Calculated properties

As incorporated on the Se sublattice (As_Se) in ZnGeSe3 (P2221) was studied in r²SCAN, against HSE06's band edges, where its position of the defect's donor level below E_CBM equals 1.94 eV, its acceptor charge transition level referenced to the VBM equals 1.35 eV, its deepest defect level measured from the nearest band edge equals 1.02 eV, its defect-related photoluminescence (PL) peak energy equals 1.12 eV and its classical barrier for nonradiative carrier capture equals 1.39 eV.